Calculated properties

[ωB97M-V//ωB97X-D3(BJ)] gas-phase dissociation ZnCl2(NHMe2)⁻ → ZnCl(NHMe2) + Cl⁻ (remark: not checked against measurements): D(0 K) = 1.53 eV
[ωB97M-V//ωB97X-D3(BJ)] anion fragmentation (GeH₂(OH)⁻ → GeH₂ + OH⁻, gas phase) (remark: not checked against measurements): D(0 K) = 3.09 eV
[ωB97M-V//ωB97X-D3(BJ)] loss of CO⁺ from gaseous MnCl(CO)₅⁺ to leave neutral MnCl(CO)₄ (remark: not checked against measurements; the double hybrid and the other functionals disagree; a ground state's spin is unsure): D(0 K) = 7.05 eV
[ωB97M-V//ωB97X-D3(BJ)] loss of Cl⁻ from gaseous HfCl₃(OH)⁻ to give HfCl₂(OH) (remark: not checked against measurements): D(0 K) = 2.36 eV
[ωB97M-V//ωB97X-D3(BJ)] elimination of a neutral Si atom from gaseous Si(CF₃)⁻ to form CF₃⁻ (remark: not checked against measurements): D(0 K) = 2.86 eV
[ωB97M-V//ωB97X-D3(BJ)] gas-phase NH₂ elimination from GeH₂(NH₂)⁻ yielding GeH₂⁻ (remark: not checked against measurements): D(0 K) = 2.87 eV
[ωB97M-V//ωB97X-D3(BJ)] the gas-phase dissociation MnO3Cl⁺ (rearranged) → MnO3 + Cl⁺ (remark: not checked against measurements; unsure, as CCSD(T) disagrees; the double hybrid and the other functionals disagree; spin-contaminated): D(0 K) = 4.65 eV
[ωB97M-V//ωB97X-D3(BJ)] dissociation of Co(SiH₃)(CO)⁺ into Co(CO)⁺ and SiH₃ in the gas phase (remark: not checked against measurements; spin-contaminated): D(0 K) = 1.90 eV
[ωB97M-V//ωB97X-D3(BJ)] reaction SO₂Cl⁺(g) → SO₂⁺(g) + Cl(g) (remark: not checked against measurements): D(0 K) = 2.89 eV
[ωB97M-V//ωB97X-D3(BJ)] gas-phase fragmentation of AlF₂Br⁺ to Br⁺ and neutral AlF₂ (remark: not checked against measurements): D(0 K) = 4.76 eV
[ωB97M-V//ωB97X-D3(BJ)] dissociation of TiO(OH)₂⁺ into TiO(OH)⁺ and OH in the gas phase (remark: not checked against measurements): D(0 K) = 2.22 eV
[ωB97M-V//ωB97X-D3(BJ)] gas-phase fragmentation of WOF₄⁺ to O⁺ and neutral WF₄ (remark: not checked against measurements): D(0 K) = 7.82 eV